Computed values

[DFT-r2SCAN] triclinic Ga2In4P3Sb3 in P1, triclinic: lattice constant a = 6.076 Å, lattice constant b = 6.112 Å, lattice constant c = 9.536 Å
[DFT-r2SCAN] monoclinic Ta12Y6ON23 in Cm, monoclinic: lattice constant a = 10.16 Å, lattice constant b = 9.367 Å, lattice constant c = 10.32 Å
[DFT-r2SCAN] trigonal potassium palladium nickel hydride K2PdNiH6 in P-3m1, trigonal, substitutional Al impurity at the Ni site (Al_{Ni}), 1/6 substitution: lattice constant a = 5.636 Å, lattice constant c = 4.952 Å, mean distance from the doped site to its 6 nearest neighbours = 1.836 Å, change in volume per atom = 0.454 %
[DFT-r2SCAN] rhombohedral NiLaO3, substitutional Te impurity at the Ni site (Te_{Ni}), with 25% tellurium: lattice constant a = 5.648 Å, lattice constant c = 13.56 Å, mean distance from the doped site to its 6 nearest neighbours = 1.925 Å, change in volume per atom = 10.88 %
[DFT-PBEsol] VMo2S4 in P-1: lattice constant a = 3.140 Å, lattice constant b = 5.949 Å, lattice constant c = 6.486 Å
[DFT-r2SCAN] monoclinic Al3B2P4As in Cm, monoclinic: lattice constant a = 12.20 Å, lattice constant b = 3.586 Å, lattice constant c = 8.923 Å
[DFT-r2SCAN] Al3P2As in P-4m2, Pb substituting for Al (site 4 of 4), 1 in 24: lattice constant a = 3.941 Å, lattice constant c = 16.73 Å, mean distance from the doped site to its 4 nearest neighbours = 2.727 Å, change in volume per atom = 1.652 %
[DFT-r2SCAN] PdAuO2 in P63/mmc, Cu substituting for Au, 1 in 8: lattice constant a = 3.227 Å, lattice constant c = 11.91 Å, mean distance from the doped site to its 2 nearest neighbours = 1.856 Å, change in volume per atom = -0.892 %
[DFT-r2SCAN] tetragonal Pt5Ag4 intermetallic in I4/mmm, tetragonal: lattice constant a = 8.569 Å, lattice constant c = 3.925 Å, density = 16.22 g/cm³, mean distance to the nearest neighbour = 2.809 Å, mean distance from Pt to its 12 nearest neighbours = 2.826 Å
[DFT-r2SCAN] orthorhombic barium silver gallium germanide Ba2AgGa4Ge3 in C222, orthorhombic, substitutional Tl impurity at the Ga site (Tl_{Ga}) (site 1 of 3), 1/12 substitution: lattice constant a = 6.687 Å, lattice constant b = 6.702 Å, lattice constant c = 10.46 Å, mean distance from the doped site to its 4 nearest neighbours = 2.870 Å, change in volume per atom = 1.957 %
[DFT-r2SCAN] SrZrPI in R3m: lattice constant a = 4.101 Å, lattice constant c = 22.75 Å
[DFT-r2SCAN] hexagonal ordered ScAs0.5Sb0.5 in P63/mmc, hexagonal, substitutional Te impurity at the Sb site (Te_{Sb}), 1/8 substitution: lattice constant a = 3.999 Å, lattice constant c = 13.29 Å, mean distance from the doped site to its 6 nearest neighbours = 2.975 Å, change in volume per atom = -0.089 %
[DFT-r2SCAN] tetragonal silver zinc chloride Ag2ZnCl4 in I-4, tetragonal, substitutional Ga impurity at the Zn site (Ga_{Zn}), 1/5 substitution: lattice constant a = 5.730 Å, lattice constant c = 11.03 Å, mean distance from the doped site to its 4 nearest neighbours = 2.432 Å, change in volume per atom = 1.221 %
[DFT-r2SCAN] rhombohedral Pt3Cu4 intermetallic in R3m, rhombohedral: lattice constant a = 2.695 Å, lattice constant c = 44.65 Å, density = 14.88 g/cm³, mean distance to the nearest neighbour = 2.576 Å, shortest distance between two atoms = 2.500 Å
[DFT-PBEsol] tetragonal Ru2PtCoAl4 intermetallic in P4/mmm, tetragonal: lattice constant a = 4.206 Å, lattice constant c = 5.873 Å, density = 9.016 g/cm³, mean distance to the nearest neighbour = 2.553 Å, mean distance from Co to its 8 nearest neighbours = 2.590 Å
[DFT-r2SCAN] tetragonal ordered Mg0.8Zn0.2Y in P4/mmm, tetragonal, substitutional Ca impurity at the Y site (Ca_{Y}) (site 2 of 3), with 10% calcium: lattice constant a = 3.760 Å, lattice constant c = 19.04 Å, mean distance from the doped site to its 14 nearest neighbours = 3.547 Å, change in volume per atom = 0.949 %
[DFT-r2SCAN] monoclinic La3Cu2Al3 intermetallic in P21/m, monoclinic: lattice constant a = 4.662 Å, lattice constant b = 15.19 Å, lattice constant c = 5.696 Å
[DFT-r2SCAN] orthorhombic Ta7Mo intermetallic in Cmmm, orthorhombic, substitutional Hf impurity at the Ta site (Hf_{Ta}) (next to 8 Ta), with 3.57% hafnium: lattice constant a = 6.613 Å, lattice constant b = 13.17 Å, lattice constant c = 3.276 Å, mean distance from the doped site to its 8 nearest neighbours = 2.903 Å, change in volume per atom = 0.841 %
[DFT-r2SCAN] monoclinic Sn3ZrS5BrTe2 in Cm, monoclinic, two solute atoms near each other: lattice constant a = 13.31 Å, lattice constant b = 7.969 Å, lattice constant c = 13.18 Å, shortest distance between the two Br atoms = 3.522 Å
[DFT-HSE06] brownmillerite-type C2A, substitutional Ti impurity at the Ca site (Ti_{Ca}), 1/8 substitution: lattice constant a = 14.22 Å, lattice constant b = 5.405 Å, lattice constant c = 5.230 Å, mean distance from the doped site to its 7 nearest neighbours = 2.312 Å, change in volume per atom = -0.995 %
[DFT-r2SCAN] cubic barium gold germanide BaAuGe in P213, cubic, substitutional Al impurity at the Ge site (Al_{Ge}), 1/8 substitution: lattice constant a = 6.945 Å, mean distance from the doped site to its 3 nearest neighbours = 2.471 Å, change in volume per atom = 0.238 %
[DFT-r2SCAN] orthorhombic ZrIrGa2 intermetallic in Cmcm, orthorhombic: lattice constant a = 4.232 Å, lattice constant b = 9.734 Å, lattice constant c = 6.451 Å, density = 10.57 g/cm³, mean distance to the nearest neighbour = 2.597 Å, shortest distance between two atoms = 2.535 Å
[rVV10] triclinic In2BiSb3Te9 in P1, triclinic: lattice constant a = 4.401 Å, lattice constant b = 10.49 Å, lattice constant c = 11.60 Å
[DFT-r2SCAN] rhombohedral lanthanum yttrium sulfide La5Y3S8 in R-3m, rhombohedral: lattice constant a = 8.094 Å, lattice constant c = 20.16 Å